First-principles data

Ti₂ZrPd₄Ge₂Si₂ (Immm, No. 71) / PET-OMat-S (machine-learned potential) / volume 15.9 Å³/atom